HSE gives MoO₃ (No. 63) (biaxial ε∥ = +1.6%, (100) plane) a calculated band gap of 1.07 eV. Experiment gives unstrained MoO3 (Pnma) a band gap of 2.9 eV.
WC predicts that NaAgTlAlS4 (I-4) (on the lattice of CuAgTlAlS4) has a direction-averaged hole mass mh (harmonic mean) of 1.192 m_0.
r²SCAN predicts that GeHf₂O₈Si (No. 10) (constrained to the Hf₂SnSiO₈ lattice) has a direction-averaged hole mass mh (harmonic mean) of 1.791 m_0.
rev-vdW-DF2 gives As₂Ba₂F₂IrRh (No. 115) a calculated band gap of 0.00 eV.
r²SCAN gives CdHg₃S₂Te₃Zn (No. 6) (biaxial ε∥ = +1%, (001) plane) a lattice parameter a of 7.700 Å, a unit-cell parameter b of 4.429 Å, a unit cell dimension c of 18.02 Å, a mass per unit volume of 6.703 g/cm3, a nearest-neighbor distance averaged over all atoms of 2.621 Å and a min. S–1NN distance of 2.321 Å.
HSE gives AsCsNa₂ (No. 225) a calculated band gap of 1.19 eV.
r²SCAN gives Au₃Pt₅ (No. 166) (constrained to the Pt₅Pd₃ lattice) (remark: doubtful) an electronic density of states near the Fermi level (within about 0.2 eV) of 0.733 states/eV per atom.
SOGGA predicts that MgZr₄ (No. 12) has an average volume per atom of 22.0 Å^3/atom.
HSE12s gives MnSe₅Ta (No. 11) (uniaxial [010] strain of -0.75%) (remark: not the ground state) a maximum local spin moment of 4.237 μ_B.
HSE gives Ca₂Ga₂O₅ (No. 46) a threshold energy for strong absorption (10 per micrometer) of 5.521 eV, a spectral reflectance at 589 nm of 8.853 %, a n at 589 nm of 1.847, an extinction coefficient at 589 nm of 0.000, a n at 193 nm of 2.150 and an extinction coefficient at 193 nm of 0.253.
SevenNet-0 (machine-learned potential) gives BC₃Hf₄ (No. 221) a ΔHf of -0.82 eV/atom.
SevenNet-l3i5 (machine-learned potential) predicts that Ba₉C₉SeTe₂ (No. 189) has an average volume per atom of 29.0 Å^3/atom.
GGA-PBEsol predicts that Cu₂MgNZn (No. 123) has a ΔHf of 0.27 eV/atom.
HSE predicts that HfTi2SiC4 (P3m1) has a calculated minimum direct band gap of 1.606 eV.
GGA-PBEsol gives CoGaPtU₂ (No. 26) a mass per unit volume of 15.30 g/cm3, a nearest-neighbor distance averaged over all atoms of 2.524 Å, a lattice parameter a of 3.230 Å, a unit-cell parameter b of 6.971 Å, a unit cell dimension c of 7.708 Å and an avg. NN distance at the Ga site (14 neighbors) of 3.122 Å.
optPBE-vdW predicts that MnBr3 (R-3) (spins alternating (10-10) planes) has a calculated band gap of 0.59 eV.
r²SCAN predicts that Co5GaAl4 (P4/mmm) has a lattice parameter a of 2.828 Å, a unit cell dimension c of 14.13 Å, a mass per unit volume of 6.940 g/cm3 and a nearest-neighbor distance averaged over all atoms of 2.447 Å.
r²SCAN-L gives Al₂Pd (No. 225) (ε_biax = -1.5% in the (110) plane, all other strains zero) an electronic density of states near the Fermi level (within about 0.2 eV) of 0.383 states/eV per atom, an average electron speed at the Fermi level of 10.54 10⁵ m/s, a ΔE vs. the undeformed cell of 6.502 meV per atom and an average in-plane stress (tensile positive) of -4.075 GPa.
WC predicts that LiO₂Ta (No. 187) has an electronic density of states near the Fermi level (within about 0.4 eV) of 0.466 states/eV per atom.
mBJ gives Sc₂Se₂Te (No. 71) (biaxial ε∥ = -1%, (001) plane) an effective mass of electrons of 0.74 m_0.
PET-MAD-S 1.6 (machine-learned potential) predicts that Al₂Cu₃Zn (No. 123) (remark: without LO-TO splitting) has a top zone-centre optical mode of 314 cm-1.
GGA-PBEsol predicts that AuBiS₂ (No. 166) has a ΔHf of -0.10 eV/atom.
r²SCAN gives Fe8CoNi (P3m1) an average volume per atom of 11.8 Å^3/atom.
r²SCAN gives Sn2TiPbO6 (P4mm) a lattice parameter a of 3.873 Å, a unit cell dimension c of 9.091 Å, a mass per unit volume of 7.166 g/cm3 and a nearest-neighbor distance averaged over all atoms of 2.035 Å.